DFT results

hybrid DFT (HSE06) run on CoCu3 (C2/m), (010) surface, 7.4 Å film finished: electron work function = 4.24 eV